We ran r2SCAN on Cu2ZnSnSe4 (I-42m, No. 121) (-2.4% [110] uniaxial strain) and found that its strain energy per atom is 3.169 meV per atom and its uniaxial stress (+ tensile, − compressive) is -1.849 GPa.
When ordered In0.2Al0.8N (Imm2, No. 44) ((001)-plane biaxial strain: -3%, cell clamped out of plane) is calculated with PBEsol, the strain energy per atom is 28.52 meV per atom and the direction-averaged in-plane stress σip (positive for tension) is -14.09 GPa.
We ran PBEsol on Ni4Sn5Ge3 (P-43m) (+0.8% uniaxial strain along [001]) and found that its strain energy per atom is 0.455 meV per atom and its uniaxial stress (+ tensile, − compressive) is 1.052 GPa.
We ran PET-OMat-S (machine-learned potential) on Ga3VO7 (R3m, No. 160) (biaxially strained by -1% in the (11-20) plane) and found that its strain energy per atom is 1.529 meV per atom and its direction-averaged in-plane stress σip (positive for tension) is -1.972 GPa.
When L12 CrPd3 (Pm-3m, No. 221) (strained +4.5% in shear between [110] and [001]) is calculated with SevenNet-0 (machine-learned potential) (remark: not the ground state), the strain energy per atom is 7.475 meV per atom and the shear stress σs is 3.509 GPa.
When MgCdS2 (P3m1) (-3% uniaxial strain along [1-100], other dimensions held) is calculated with r2SCAN, the strain energy per atom is 6.337 meV per atom and the uniaxial stress (+ tensile, − compressive) is -2.647 GPa.
We ran r2SCAN on Sc3CoIn2 (P4/mmm, No. 123) ((110)-plane biaxial strain: +2.4%, cell clamped out of plane) (remark: doubtful) and found that its strain energy per atom is 13.38 meV per atom.
We ran PBEsol on rhombohedral Al4C3 (-2.4% [11-20] uniaxial strain) and found that its strain energy per atom is 6.115 meV per atom and its uniaxial stress (+ tensile, − compressive) is -7.180 GPa.
When In2Al3P4Sb (R3m) (-1% biaxial strain in the (11-20) plane) is calculated with GFN1-xTB (tight binding), the strain energy per atom is 1.011 meV per atom and the direction-averaged in-plane stress σip (positive for tension) is -0.711 GPa.
We ran HSE06 on Pd2In3 (P-3m1, No. 164) (+2.4% strain along [0001], no Poisson relaxation) (remark: doubtful) and found that its strain energy per atom is 6.825 meV per atom.
We ran r2SCAN on NaAuBaTeSe (P2, No. 3) (-0.8% [010] uniaxial strain) and found that its strain energy per atom is 0.138 meV per atom and its uniaxial stress (+ tensile, − compressive) is -0.166 GPa.
We ran PET-OMat-S (machine-learned potential) on NiPt2Au9 (C2/m, No. 12) (biaxially strained by +3% in the (001) plane) and found that its strain energy per atom is 10.69 meV per atom and its direction-averaged in-plane stress σip (positive for tension) is 3.022 GPa.
We ran rigid-ion Morse (force field) on ZrGeO4 (Cmmm, No. 65) ((001)-plane biaxial strain: +3%, cell clamped out of plane) and found that its strain energy per atom is 36.42 meV per atom and its direction-averaged in-plane stress σip (positive for tension) is 16.24 GPa.
When ordered In0.6Ga0.4P0.8Sb0.2 (Cm, No. 8) (strained +1.5% in shear between [100] and [010]) is calculated with r2SCAN, the strain energy per atom is 0.520 meV per atom and the shear stress σs is 0.443 GPa.
When CsRb2ReO4 (I-4) (+2.4% biaxial strain in the (001) plane) is calculated with OFR2, the strain energy per atom is 4.373 meV per atom and the direction-averaged in-plane stress σip (positive for tension) is 1.397 GPa.
When CaPd2AsP3 (Imm2, No. 44) ((001)-plane biaxial strain: +2.4%, cell clamped out of plane) is calculated with PET-OMat-S (machine-learned potential), the strain energy per atom is 13.06 meV per atom and the direction-averaged in-plane stress σip (positive for tension) is 4.033 GPa.
When Al2O3 (R3m, No. 160) (biaxially strained by -1.2% in the (10-10) plane) is calculated with rigid-ion Morse (force field), the strain energy per atom is 2.334 meV per atom and the direction-averaged in-plane stress σip (positive for tension) is -3.566 GPa.
When Ca2SnTe3 (Immm, No. 71) (-1% [010] uniaxial strain) is calculated with PBEsol, the strain energy per atom is 1.082 meV per atom and the uniaxial stress (+ tensile, − compressive) is -1.125 GPa.
When BeH2 (I-42d) (-3.6% uniaxial strain along [100], other dimensions held) is calculated with optB86b-vdW, the strain energy per atom is 2.415 meV per atom and the uniaxial stress (+ tensile, − compressive) is -2.374 GPa.
When Ga2AlP3 (I-4m2, No. 119) (biaxially strained by +3% in the (001) plane) is calculated with PET-OMat-S (machine-learned potential), the strain energy per atom is 14.14 meV per atom and the direction-averaged in-plane stress σip (positive for tension) is 3.499 GPa.
When Bi2O2Se (I4/mmm, No. 139) (biaxially strained by -3% in the (110) plane) is calculated with PBEsol, the strain energy per atom is 20.34 meV per atom and the direction-averaged in-plane stress σip (positive for tension) is -6.126 GPa.
When cubic TiS2 ((110)-plane biaxial strain: -2.25%, cell clamped out of plane) is calculated with LDA, the strain energy per atom is 9.252 meV per atom and the direction-averaged in-plane stress σip (positive for tension) is -3.718 GPa.
When Sr2TaNO3 (Cmcm) (-1.2% biaxial strain in the (010) plane) is calculated with MACE-MPA-0 (machine-learned potential), the strain energy per atom is 3.056 meV per atom and the direction-averaged in-plane stress σip (positive for tension) is -2.750 GPa.
When 4H-Ge (-2.4% strain along [11-20], no Poisson relaxation) is calculated with PBEsol, the strain energy per atom is 5.669 meV per atom and the uniaxial stress (+ tensile, − compressive) is -3.391 GPa.
We ran vdW-DF2 on MgGa2Se3Te (P1, No. 1) (-0.75% [010] uniaxial strain) and found that its strain energy per atom is 0.147 meV per atom and its uniaxial stress (+ tensile, − compressive) is -0.217 GPa.
When HfSiO4 (I41/amd) (-3% uniaxial strain along [110]) is calculated with PBEsol, the strain energy per atom is 4.893 meV per atom and the uniaxial stress (+ tensile, − compressive) is -4.779 GPa.
When ScInS2 (P63/mmc, No. 194) ((0001)-plane biaxial strain: -4.5%, cell clamped out of plane) is calculated with PET-OMAD-S (machine-learned potential), the strain energy per atom is 34.81 meV per atom and the direction-averaged in-plane stress σip (positive for tension) is -6.337 GPa.
When SrAl4O7 (C2/c, No. 15) (-1% [010] uniaxial strain) is calculated with PBEsol, the strain energy per atom is 0.628 meV per atom and the uniaxial stress (+ tensile, − compressive) is -1.526 GPa.
When MgBeGe2P4 (I-4) (-2.4% biaxial strain in the (001) plane) is calculated with vdW-DF3-opt2, the strain energy per atom is 8.856 meV per atom and the direction-averaged in-plane stress σip (positive for tension) is -3.082 GPa.
When Ga2Al4N5P (P3m1, No. 156) (biaxially strained by +2.25% in the (11-20) plane) is calculated with PET-OMat-S (machine-learned potential), the strain energy per atom is 11.97 meV per atom and the direction-averaged in-plane stress σip (positive for tension) is 6.750 GPa.
When ordered Ba0.25Sr0.5Ca0.25O (Cmmm, No. 65) ((001)-plane biaxial strain: -2.4%, cell clamped out of plane) is calculated with r2SCAN, the strain energy per atom is 14.52 meV per atom and the direction-averaged in-plane stress σip (positive for tension) is -5.946 GPa.
When ordered Cd0.25Zn0.75Se (R3m, No. 160) ((11-20)-plane biaxial strain: +2.4%, cell clamped out of plane) is calculated with r²SCAN+D3(BJ), the strain energy per atom is 12.15 meV per atom and the direction-averaged in-plane stress σip (positive for tension) is 3.235 GPa.